{"compound": "CsCuF6Mg", "space_group": "Imma", "method": "r²SCAN", "nearest neighbours (Cu–F) [Å]": 1.87, "nearest neighbours (Mg–F) [Å]": 1.94, "nearest neighbours (Cs–F) [Å]": 3.05}
{"compound": "As2Se3Sn6Te", "space_group": "C2/m", "method": "r2SCAN+rVV10", "nearest neighbours (Sn–As) [Å]": 2.87, "nearest neighbours (Sn–Se) [Å]": 2.87, "nearest neighbours (Sn–Te) [Å]": 3.05}
{"compound": "Ac2PuRb3S6", "space_group": "C2/m", "method": "r2SCAN+rVV10", "nearest neighbours (Pu–S) [Å]": 2.85, "nearest neighbours (Ac–S) [Å]": 2.99, "nearest neighbours (Rb–S) [Å]": 3.34}
{"compound": "Bi3SnSr3", "space_group": "Pnma", "method": "r2SCAN+rVV10", "nearest neighbours (Sn–Bi) [Å]": 2.97, "nearest neighbours (Sr–Bi) [Å]": 3.39}
{"compound": "BCFeSc", "space_group": "P4/nmm", "method": "r²SCAN", "nearest neighbours (B–C) [Å]": 1.46, "nearest neighbours (Fe–B) [Å]": 2.17, "nearest neighbours (Sc–C) [Å]": 2.22}
{"compound": "Hf2Co3Si4", "space_group": "Cmce", "method": "r²SCAN", "nearest neighbours (Co–Si) [Å]": 2.28, "nearest neighbours (Hf–Si) [Å]": 2.74}
{"compound": "AsCr2Te6", "space_group": "P-31m", "method": "r2SCAN+rVV10", "nearest neighbours (Cr–Te) [Å]": 2.71, "nearest neighbours (As–Te) [Å]": 2.88}
{"compound": "Al3C3Mo2V4", "space_group": "C2/c", "method": "r²SCAN", "nearest neighbours (V–C) [Å]": 2.00, "nearest neighbours (Mo–C) [Å]": 2.08, "nearest neighbours (V–Al) [Å]": 2.74}